DFT results

Cu6GaSn in Pmm2 was studied in DFT (r2SCAN), where its spectral position of the reflectivity minimum equals 560 nm and its reflectance at the local minimum of the reflection spectrum equals 32 %.
Sc2ZnC in P6_3/mmc was studied in DFT (r2SCAN), where its spectral position of the reflectivity minimum equals 740 nm and its reflectance at the local minimum of the reflection spectrum equals 40 %.
Within DFT (r2SCAN), Hf2NiAu3Al2 in P3m1 is found to have a spectral position of the reflectivity minimum of 630 nm and a reflectance at the local minimum of the reflection spectrum of 44 %.
Within DFT (r2SCAN), La3Ni2Pd2Ge4 in Immm is found to have a spectral position of the reflectivity minimum of 590 nm and a reflectance at the local minimum of the reflection spectrum of 37 %.
Within DFT (r2SCAN), PuPtH6 in R-3m is found to have a spectral position of the reflectivity minimum of 510 nm and a reflectance at the local minimum of the reflection spectrum of 11 %.
Hf4Ga2CN in P-3m1 was studied in DFT (r2SCAN), where its spectral position of the reflectivity minimum equals 480 nm and its reflectance at the local minimum of the reflection spectrum equals 49 %.
Ba2MgAl3Ge4 in P-4m2 was studied in DFT (r2SCAN), where its spectral position of the reflectivity minimum equals 630 nm and its reflectance at the local minimum of the reflection spectrum equals 45 %.
Within DFT (r2SCAN), Ba2Ca3Si7 in P-62m is found to have a spectral position of the reflectivity minimum of 620 nm and a reflectance at the local minimum of the reflection spectrum of 33 %.
Within DFT (r2SCAN), LaMg2SnGe in I4mm is found to have a spectral position of the reflectivity minimum of 500 nm and a reflectance at the local minimum of the reflection spectrum of 49 %.
Within DFT (r2SCAN), Sc6AlAs2 in P-62m is found to have a spectral position of the reflectivity minimum of 440 nm and a reflectance at the local minimum of the reflection spectrum of 33 %.
La4ZnAl3 in R-3m was studied in DFT (r2SCAN), where its spectral position of the reflectivity minimum equals 610 nm and its reflectance at the local minimum of the reflection spectrum equals 56 %.
Within DFT (r2SCAN), Ca2CuAu3Ge4 in P-4m2 is found to have a spectral position of the reflectivity minimum of 510 nm and a reflectance at the local minimum of the reflection spectrum of 36 %.
YAuZn2Al in Imm2 was studied in DFT (r2SCAN), where its spectral position of the reflectivity minimum equals 410 nm and its reflectance at the local minimum of the reflection spectrum equals 44 %.
Within r²SCAN+rVV10, BaZrBi2 in R-3m is found to have a spectral position of the reflectivity minimum of 600 nm and a reflectance at the local minimum of the reflection spectrum of 35 %.
SrLaPd4 in F-43m was studied in DFT (r2SCAN), where its spectral position of the reflectivity minimum equals 450 nm and its reflectance at the local minimum of the reflection spectrum equals 43 %.
Ta7Mo in Pmmm was studied in DFT (r2SCAN), where its spectral position of the reflectivity minimum equals 560 nm and its reflectance at the local minimum of the reflection spectrum equals 44 %.
Within DFT (r2SCAN), Mg2SbSe in R-3m is found to have a spectral position of the reflectivity minimum of 410 nm and a reflectance at the local minimum of the reflection spectrum of 21 %.
Co3AuSi6 in R-3m was studied in DFT (r2SCAN), where its spectral position of the reflectivity minimum equals 420 nm and its reflectance at the local minimum of the reflection spectrum equals 37 %.
Y2RuAu in Fm-3m was studied in DFT (r2SCAN), where its spectral position of the reflectivity minimum equals 420 nm and its reflectance at the local minimum of the reflection spectrum equals 42 %.
Within DFT (r2SCAN), RhSn4 in Ccce is found to have a spectral position of the reflectivity minimum of 740 nm and a reflectance at the local minimum of the reflection spectrum of 59 %.
Mg3Pd in Cmcm was studied in DFT (r2SCAN), where its spectral position of the reflectivity minimum equals 740 nm and its reflectance at the local minimum of the reflection spectrum equals 78 %.
Within DFT (r2SCAN), Ga2Hf5N3 in R-3m is found to have a spectral position of the reflectivity minimum of 690 nm and a reflectance at the local minimum of the reflection spectrum of 54 %.
W2IrPt in Pmm2 was studied in DFT (r2SCAN), where its spectral position of the reflectivity minimum equals 650 nm and its reflectance at the local minimum of the reflection spectrum equals 50 %.
Within DFT (r2SCAN), TiFe6Ga in Cmmm is found to have a spectral position of the reflectivity minimum of 470 nm and a reflectance at the local minimum of the reflection spectrum of 50 %.